Crystal & Symmetry & Method & Remark & net spin moment [μB per atom] \\
\hline
BaPd2BiSb & P21/m & r²SCAN+rVV10 & - & 0.00 \\
MgTiTeO6 & P4_2nm & r²SCAN+U & - & 0.00 \\
HfGeTe3 & Pnma & r²SCAN+rVV10 & - & 0.00 \\
CsCl-type HfRu & - & r2SCAN & - & 0.00 \\
Ga2Sb2Te5 & P-3m1 & rev-vdW-DF2 & - & 0.00 \\
CaNi4O8 & R-3m & r²SCAN+U+rVV10 & - & 0.00 \\
Mn5O8 & C2/m & r²SCANh & - & 0.00 \\
Pd7InSi2 & I4/mmm & r2SCAN & - & 0.00 \\
ZrGe (zirconium monogermanide) & Fm-3m & r2SCAN & - & 0.00 \\
KMg3Ga8 & P3m1 & r2SCAN & - & 0.00 \\
ZrRu3C & Pm-3m & r2SCAN & - & 0.00 \\
Ba7ZnW8O32 & P1 & r2SCAN & - & 0.00 \\
TlNdTe4 & P4/nbm & r²SCAN+rVV10 & 4f moments left out & 0.00 \\
Co3Al3Si4 & Im-3m & PBEsol & - & 0.00 \\
CaTiTeO6 & P312 & HSEsol & - & 0.00 \\
TiTaRu2 & Fm-3m & r2SCAN & - & 0.00 \\